DFT results

TM run on Ir2VW [#123] (remark: doubtful: the cell isn't fully relaxed) finished: E_f = -0.37 eV atom⁻¹
optB86b-vdW run on BeS [#164] finished: E_f = -1.11 eV atom⁻¹; vs experiment: BeS (zincblende, F-43m): formation enthalpy = -56 kcal/mol (298.15 K, solution calorimetry)
AM05 run on PbZrHf [#129] (remark: doubtful: it includes the strain energy of another functional's geometry) finished: E_f = -0.14 eV atom⁻¹
r2SCAN meta-GGA run on Al3InP3Sb [#160] finished: E_f = -0.47 eV atom⁻¹
HSE06 hybrid DFT run on In2AlGaSe4 [P1] finished: E_f = -0.67 eV atom⁻¹
PET-MAD-S 1.6 (machine-learned potential) run on Cd3MgF8 [#71] finished: E_f = -2.80 eV atom⁻¹
DFT-LDA run on Sc2PbS4 [#166] finished: E_f = -1.56 eV atom⁻¹
DFT-LDA run on BiCuSr [#109] (remark: doubtful: it includes the strain energy of another functional's geometry) finished: E_f = -0.48 eV atom⁻¹